DFT results

1. Ba2NbO(PO4)2F [P21], (100) facet: DFT-r2SCAN ionisation energy 6.1 eV
2. LaAl3Ge3 [P63/mmc]: DFT-r2SCAN V/N 23 Å^3/atom
3. Rb2SiS3 [C2/m]: r2SCAN, without spin-orbit coupling, over all directions effective mass of electrons 1.00 m_0
4. BiSe2 [C2/m], (31-2) facet: r2SCAN+D4 E_surf 0.4 J m-2
5. 2H-WSe2 [P63/mmc]: r2SCAN+D4 exfoliation energy 20.7 meV/Å^2, E_exf (no vdW term) 4.19 meV/Å^2
6. Co2Ir [Cmcm]: DFT-r2SCAN maximum local moment m_max 2.04 Bohr magnetons, saturation magnetisation μ_0M_s 1.44 T, magnitude of the spin polarisation P at the Fermi energy 40 %, ferromagnetic stabilization energy relative to the lowest competing magnetic order 102 meV per magnetic atom
7. Ba2GeSe4 [P21/m]: DFT-r2SCAN ε_elec from r2SCAN 5.50
8. V3N2 [R-3c], F interstitial: DFT-r2SCAN binding energy (BE) of one additional F atom 1.20 eV, V(host + one F atom) − V(host) 5.6 Å3, change in total magnetic moment of the cell on adding one F atom 1.93 Bohr magnetons